We ran HISS on the (110) facet of tantalum monoxide (TaO) (Pm-3m) (t_film = 6.9 Å) and found that its calculated VBM–CBM gap is 0.0 eV. We ran HSE06 hybrid DFT on Pb6S5Te (C2/m) and found that its calculated largest energy gap near the Fermi level is 0.909 eV and its calculated HOMO-LUMO energy gap ΔE_HL is 0.909 eV.